First-principles data

We ran r²SCAN on rhombohedral AgZn₆Ga₁₂ [R3̄, No. 148] and found that its absorption of a small sphere in water (400 to 700 nm) is 6.1 μm²/μm³ and its absorption of a small sphere in water (700 to 1350 nm) is 1.6 μm²/μm³. When rhombohedral Ba₄Ag₃ [R3̄m, No. 166] is calculated with r²SCAN, the absorption of a small sphere in water (400 to 700 nm) is 30 μm²/μm³ and the absorption of a small sphere in water (700 to 1350 nm) is 14 μm²/μm³. When monoclinic NiAuSb₄ [P2₁/c, No. 14] is calculated with r²SCAN, the absorption of a small sphere in water (400 to 700 nm) is 9.2 μm²/μm³ and the absorption of a small sphere in water (700 to 1350 nm) is 2.9 μm²/μm³. We ran r²SCAN+rVV10 on tetragonal Sr₄YSe₅ [I4/m, No. 87] and found that its absorption of a small sphere in water (400 to 700 nm) is 1.1 μm²/μm³ and its absorption of a small sphere in water (700 to 1350 nm) is 18 μm²/μm³. We ran r²SCAN on orthorhombic Cs₂AgAu [Amm2, No. 38] and found that its absorption of a small sphere in water (400 to 700 nm) is 23 μm²/μm³ and its absorption of a small sphere in water (700 to 1350 nm) is 6.5 μm²/μm³. We ran r²SCAN on monoclinic AgCoSe₂ [C2/m, No. 12] and found that its absorption of a small sphere in water (400 to 700 nm) is 12 μm²/μm³ and its absorption of a small sphere in water (700 to 1350 nm) is 2.5 μm²/μm³. When Nb2RuPd [P4/mmm] is calculated with r²SCAN, the absorption of a small sphere in water (400 to 700 nm) is 11 μm²/μm³ and the absorption of a small sphere in water (700 to 1350 nm) is 3.2 μm²/μm³. When tetragonal BaCu₆Ge₂ [P4/mmm, No. 123] is calculated with r²SCAN, the absorption of a small sphere in water (400 to 700 nm) is 28 μm²/μm³ and the absorption of a small sphere in water (700 to 1350 nm) is 5.9 μm²/μm³. When rhombohedral Rh₄AlSi₃ [R3, No. 146] is calculated with r²SCAN, the absorption of a small sphere in water (400 to 700 nm) is 9.8 μm²/μm³ and the absorption of a small sphere in water (700 to 1350 nm) is 5.8 μm²/μm³. When orthorhombic CuAu₄Al [Cmmm, No. 65] is calculated with r²SCAN, the absorption of a small sphere in water (400 to 700 nm) is 25 μm²/μm³ and the absorption of a small sphere in water (700 to 1350 nm) is 1.5 μm²/μm³. When tetragonal LaAg₄Ga₈ [I4/mmm, No. 139] is calculated with r²SCAN, the absorption of a small sphere in water (400 to 700 nm) is 11 μm²/μm³ and the absorption of a small sphere in water (700 to 1350 nm) is 2.6 μm²/μm³. We ran r²SCAN on tetragonal Sr₂Co₄GaSi₃ [P4mm, No. 99] and found that its absorption of a small sphere in water (400 to 700 nm) is 17 μm²/μm³ and its absorption of a small sphere in water (700 to 1350 nm) is 8.2 μm²/μm³.